Computed values

At the r²SCAN level, interstitial H in amorphous Sn-Zn oxide (Sn:Zn = 1:2) (154-atom sample no. 3) (remark: a learned potential made the glass; not checked against measurements) shows a ⟨E⟩ over all O sites minus E of the most stable configuration found, charge state +1 of 0.72 eV and a σE over all O sites, q = +1 of 0.38 eV.

At the r²SCAN level, interstitial hydrogen in amorphous indium tungsten oxide (In:W = 14:1) (S4 (156-atom structural model)) (remark: a learned potential made the glass; not checked against measurements) shows a ⟨E⟩ over all O sites minus E of the most stable configuration found, charge state +1 of 1.00 eV and a σE over all O sites, q = +1 of 0.39 eV.